Simulation summary

## gas-phase reaction Ir(MeCp)(chd) + H2 → IrH(chd) + MeCpH, chd: 1,3-cyclohexadiene
r2SCAN-D4//PBE0-D3(BJ) results
remark: not checked against measurements
molar enthalpy of reaction, Δ_rH_m, at 298 K: 236.0 kJ mol⁻¹

## TS of Si(CH3)3(OCH3) + Si(OH)(CH3)(OSiH3)2 → Si(CH3)(OSiH3)2(OSi(CH3)3) + CH3OH (gas phase), singlet path; second reactant: a molecular model of a silanol beside a methyl; surface modeled: a low-k organosilicate
ωB97X-D3(BJ) results
d(Si–O) of the breaking bond: 1.88 angstrom
Mayer bond order of the scissile silicon–oxygen bond: 0.68
d(H–O) of the breaking bond: 1.41 angstrom
Mayer bond order of the scissile hydrogen–oxygen bond: 0.22
r_Si–O (forming bond): 2.05 angstrom
Mayer bond order of the forming Si-O bond: 0.52

## breakup of the free negative ion MoClBr3⁻ into MoClBr2⁻ and Br fragments
ωB97M-V//ωB97X-D3(BJ) results
remark: not checked against measurements
energy change on dissociation at 0 K: 2.97 eV

## Cu(CN)(H2O)3(aq) + CN⁻ = Cu(CN)2(H2O)2⁻ + H2O, ligand, in any protonation state: cyanide
r2SCAN-D4/SMD//B3LYP-D4 with 12 explicit outer waters results
remark: the same calculation in ωB97M-V/SMD missed its lab check; the method's mean absolute error on like measurements is 1.9 log units
log stability constant (log₁₀ K) at 25 °C: 12.2

## baddeleyite-type HfO2, (H_i + C_O) complex, on the O site with 3 Hf neighbours at a mean 2.08 Å, net spin 0 μB at charge +3 and 1 μB at charge +2, in a metastable form at charge +3
DD-r2SCAN results
remark: it has rearranged away from the named sites; one charge is never the lowest (negative U); from an extrapolated curve; such values missed their lab check
relaxation energy in charge state +2, from the equilibrium geometry of charge state +3: 4.18 eV

## amorphous In-Ga-Zn oxide (In:Ga:Zn = 2:1:1), O atom (bonded to 2 In and 1 Zn; 3.46 Å from the defect) at interstitial H (charge -1; as a hydroxyl; nearest metals Zn at 2.5 Å, Ga at 2.8 Å, In at 2.8 Å, In at 3.0 Å and In at 3.0 Å)
r2SCAN results
remark: not checked against measurements; a learned potential made the glass; it may ionize in a larger cell; metals trap two of the electrons, and in HSE06 such forms are almost never as stable as charge +1; without the cell's charged background, about 0.2 eV higher per unit of positive charge; with the core hole its sign may differ
initial-state O 1s binding energy relative to the average for oxygen in the defect-free film: -0.21 eV
initial-state chemical shift of the O 1s XPS binding energy from the same atom's defect-free value: 0.03 eV

## gaseous CuF(dmap), name: (1-dimethylamino-2-propoxo)fluorocopper
PBE0-D3(BJ)//ωB97X-D3(BJ) results
remark: not checked against measurements; the double hybrid and the other functionals disagree
electron affinity (vertical): 0.99 eV
vertical detachment energy of the anion: 2.33 eV

## Si (space group Fd-3m), In on Si's site at the 30° Shockley partial, Burgers vector 1/6⟨112⟩, line along ⟨110⟩, glide plane (111), core structure: glide set, with its core atoms paired along the line, one defect per 15.4 Å of line
HSE06 on r2SCAN geometries results
remark: not checked against measurements
most stable charge state at the dislocation core with the Fermi level at mid-gap: -1 e
stable q (bulk site, EF − EV = Eg/2): -1 e
(0/-1) transition level above the bulk valence band maximum for the defect at the dislocation core: 0.35 eV
Fermi level above the bulk VBM at which the defect in the bulk changes between charge states 0 and -1: 0.13 eV

## bare Cu(111), reaction C2H3O2* + H2 → AcOH + H* at a full inhibitor layer of acetic acid (bound by AcOH → C2H3O2* + ½ H2; 6.7 per nm²), 1.48 nm² cell, gas at 10 Pa
transition-state theory on optB88-vdW//r2SCAN+rVV10 results
remark: r2SCAN+rVV10 missed its lab check on layers' densities and losses; a higher saddle may lie on the way; other bonds change too
Arrhenius activation energy referenced to the adsorbed state at 250 °C: 0.77 eV
log k (base 10, k in s⁻¹) for the surface reaction from the adsorbed state at 250 °C: 4.2
lg(k_rev/s⁻¹), T = 250 °C: 8.2
decadic logarithm of the reaction probability per incident molecule at 250 °C: -10.4

## a parallel bilayer of MoS2 sliding from AbA BcB to AbA CaC stacking, under a vertical pressure of 1 GPa, sites lettered from the bottom, anions in capitals
r2SCAN+rVV10 results
remark: this method missed its lab check
shear soliton width (Frenkel-Kontorova model): 3.50 nm

## C in place of one Rh atom 5.2 Å below the Rh(110) surface, C relaxes off the site
BEEF-vdW on rescaled rev-vdW-DF2 geometries results
remark: the same calculation in rev-vdW-DF2 missed its lab check on pure metals
reaction energy for C substitution on the Rh site, consuming CH4(g) and producing 2 H2(g) and Rh(s): 3.31 eV

## amorphous In-Ga-Zn-O (In:Ga:Zn = 4:1:1), O atom (bonded to 4 In; 3.47 Å from the defect) at interstitial H (charge +1; as a hydroxyl; nearest metals In at 2.6 Å, In at 2.6 Å, In at 2.7 Å, In at 3.2 Å and In at 3.5 Å)
r2SCAN results
remark: not checked against measurements; a learned potential made the glass; the structure isn't a minimum in HSE06; without the cell's charged background, about 0.2 eV higher per unit of positive charge; with the core hole its sign may differ
initial-state O 1s binding energy relative to the average for oxygen in the defect-free film: 0.18 eV
initial-state chemical shift of the O 1s XPS binding energy from the same atom's defect-free value: 0.05 eV

## wurtzite AlN with Mg on 2.08% of the cation sites and O on 2.08% of the anion sites, stress-free, one quasi-random Al47MgN47O cell
r2SCAN+rVV10 results
remark: not checked against measurements
unit-cell dimension a: 3.108 angstrom
unit-cell dimension along the c axis: 4.974 angstrom

## OH-terminated a-SiO2, 4.1 OH/nm², etch step (*O)3Si(OH) + HF(g) + HF(g) → (*O)2SiF(OH) + *OH + HF(g) (HF breaking the Si-O back bond, with a second HF as the proton's relay), at a site where one Si atom starts bonded to O at 1.59, O at 1.61, O at 1.64, O at 1.65 Å, 1.45 nm² cell
rev-vdW-DF2//r2SCAN+rVV10 results
remark: not checked against measurements; a better way to the gas may need less; one patch of a glass that a learned potential made; one site of one small amorphous model; the surface is metastable, as it has a lower form
product desorption energy: 0.30 eV

## amorphous Si3N4 surface with 4.3 NH2 nm⁻² and 4.3 NH nm⁻², reaction NH2* + MeSH → SMe* + NH3 (MeSH = methanethiol), 1.16 nm² cell, gas at 10 Pa
transition-state theory on r2SCAN+rVV10 results
remark: this method missed its lab check on sticking probabilities; its edge-sharing tetrahedra may be unusually reactive; one patch of a glass that a learned potential made; the slab has a lower form
base-10 logarithm of the per-site net rate in s⁻¹ at 150 °C, assuming no competing reactions: -7.5
base-10 logarithm of the per-site net rate in s⁻¹ at 250 °C, assuming no competing reactions: -6.1
base-10 logarithm of the per-site net rate in s⁻¹ at 350 °C, assuming no competing reactions: -5.1
base-10 logarithm of the per-site net rate in s⁻¹ at 450 °C, assuming no competing reactions: -4.3

## c-In2O3, P_O
DD-RSH-CAM results
remark: the host's gap may be too wide; this method missed its lab check
(3+/1+) CTL above the VBM: 3.02 eV
(3+/1+) CTL below the CBM: 0.66 eV

## glassy TiO2, one H2O molecule, at one cell's lowest site, centred 2.39 Å from the nearest atom of the undisturbed glass, closest contact H to O 1.56 Å
PBE0-D3(BJ) on r2SCAN+rVV10 geometries results
remark: not checked against measurements; a learned potential made the glass; for the intact gas, which may also react with the glass
dissolution energy (referenced to the free gas, negative if favorable): -0.69 eV

## the gas-phase dissociative ionization e⁻ + BHF → BF + H⁺ + 2 e⁻
B2GP-PLYP-D3(BJ)//ωB97X-D3(BJ) results
remark: not checked against measurements
thermochemical threshold Eth(0 K): 15.69 eV

## reaction Ti(C6H6)2(g) + 6 AlH(CH3)2(g) → TiAl(s) + 5 Al(CH3)3(g) + 3/2 C6H6(g)
ωB97M(2) with measured sublimation enthalpies and rev-vdW-DF2's formation energy of the solid results
remark: the same calculation in ωB97M-V missed its lab check
ΔrH(298 K): -4.47 eV

## amorphous In-Ga-Zn-O (In:Ga:Zn = 1:1:2), Ga atom (neighbours O at 1.82, 1.83 and 1.84 Å; nearest metal Zn at 2.82 Å; 1.81 Å from the defect) with the most spin in its sphere at an O vacancy holding one H (charge 0; as H on metal; the missing O was bonded to 1 Ga and 3 Zn; nearest metals Zn at 1.8 Å, Ga at 1.8 Å, Zn at 2.9 Å, Zn at 3.4 Å and Zn at 3.4 Å)
LAK on r2SCAN geometries results
remark: a learned potential made the glass; this form is never the stable one in HSE06
s-channel spin population in the atom's projector augmented-wave sphere: 0.049 electrons
spin-up minus spin-down p occupancy of the atom's PAW sphere: 0.077 electrons
d-orbital spin population in the atom's PAW sphere: 0.014 electrons

## Ti-doped (21-31) twin boundary in hcp Ru, substituting for Ru, 1.07 solute atoms per nm²
r2SCAN results
minimum Ti–Ru separation: 2.49 angstrom
titanium solute charge by Bader partitioning: 1.46 e
dilation normal to the GB plane relative to the clean GB: 0.02 angstrom

## gaseous CH2=CF, name: 1-fluorovinyl radical
binary-encounter-Bethe (BEB) theory on Hartree-Fock orbitals with an ωB97M-V threshold results
remark: its ionization threshold is unsure
maximum total EI cross section: 4.97 Å²

## Os2Al3 intermetallic (space group I4/mmm, #139), Os_Al, the 2a Al site
r2SCAN results
defect relaxation volume (245-site supercell): 2.3 Å3
shortest defect–Os distance: 2.66 angstrom
net atomic charge of the Os defect atom from Bader analysis: -0.09 e
Os defect site moment along the supercell's total magnetic moment: 1.28 μB

## zinc-blende InAs (space group F-43m, #216), O_i
r2SCAN+rVV10 results
O–As nearest-neighbour bond length for charge 0: 1.79 angstrom

## free-standing rutile (P42/mnm) SnO2(101) slab with 6 cation layers, at -2% biaxial strain, bare
one-shot HSE06 on r2SCAN+rVV10 orbitals and geometries results
remark: this method missed its lab check; the k-mesh can miss a band edge
ionization energy (IE) from the bulk VBM to the mean vacuum level of the two faces: 8.76 eV

## MgO (space group Fm-3m), P on Mg's site, charge +3, no free-carrier scattering, 1e20 defects/cm³
PBEsol (partly with r2SCAN force constants) + T-matrix and Boltzmann transport results
remark: the same calculation in r2SCAN missed its lab check on dopants that give free carriers; the defect's scattering is probably a little low
lattice thermal conductivity reduction at 300 K: 23 %
additional thermal resistivity at 300 K: 5.4 m K/kW

## NiAl/ZrO2/NiAl capacitor (polar Pca2_1 (001) film, (110) electrodes, short-circuited), 8 cation planes thick, CsCl-type NiAl strained to fit the film, abrupt single-domain model, polarization counted from cubic fluorite, at the interface that the polarization points away from
r2SCAN+rVV10 results
remark: not checked against measurements; the electrode is strained by up to 7.8%; an electrode reconstructed
areal density of Zr(film)–Ni(electrode) contacts: 1.3 per nm²
closest Zr(film)···Ni(electrode) contact: 3.34 angstrom
⟨d⟩ of Zr(film)–Ni(electrode) contacts: 3.34 angstrom

## clean C54-TiSi2(001), C atom (in C2H6NSn; bonded to 3 H and N) of reacted Sn(NMe2)4 (split into C2H6NSn (on Si and Ti), 2 × C2H6N (on Ti) and C2H6N (on Si)), coverage 0.64 per nm²
r2SCAN ΔSCF on r2SCAN+rVV10 geometries results
remark: its lab check passed, but had no case like this; the thin slab distorts; the surface is metastable, as it has a lower form; other products may be lower; the hole is probably overscreened in this small cell; a charge-transfer final state, so the main line may lie higher
C 1s BE (vs. EF, one-point calibration to experiment): 286.01 eV

## the aqueous oxidation of the Si-H bond of Si(OH)3-H by H2O2, 3 further explicit waters, etchant at 1 mol/L, multistep oxidation
r2SCAN-D4/SMD//B3LYP-D4 results
remark: this method missed its lab check; the change with temperature is unreliable
lg(k/s⁻¹) per bond from Eyring theory at 80 °C and c(etchant) = 1 mol/L: 1.5

## a shorted capacitor of polar (Pca21) Hf0.5Zr0.5O2 (001) between W(110) electrodes, 8 cation planes thick, ordered alloy, bcc W strained to fit the film, abrupt single-domain model, polarization counted from cubic fluorite, with 1/6 O added for each outermost cation at its top interface, polarized away from the top interface, at the interface that the polarization points away from
r2SCAN+rVV10 results
remark: not checked against measurements
height of the first electrode layer above the film's outermost cations: 2.91 angstrom
corrugation of the electrode plane nearest the film: 0.23 angstrom
areal charge density σ of the nearer electrode half from Bader analysis: 4.33 e/nm²
average Bader charge of the film's outermost O atoms: -1.24 e
height of the film's outermost O atom relative to its last cation plane: 1.70 angstrom

## process Al(acac)Cl_ad → AlCl_ad + acac_ad on Al3Sc(111) (mixed Al/Sc termination), acac: acetylacetonate
RPBE//rev-vdW-DF2 results
remark: this method puts whole depositions too far uphill
reaction energy for separately adsorbed reactants and products: 0.06 eV

## isolated O⁰–In⁰ atom pair, lowest electronic state found, relative to the separate atoms
scalar-relativistic CCSD(T) results
remark: not checked against measurements
interaction energy ΔE_int at 0.5 Å: 800.8 eV
interaction energy ΔE_int at 0.6 Å: 444.1 eV
interaction energy ΔE_int at 0.7 Å: 258.3 eV
interaction energy ΔE_int at 0.8 Å: 156.0 eV
interaction energy ΔE_int at 0.9 Å: 96.69 eV
interaction energy ΔE_int at 1 Å: 60.55 eV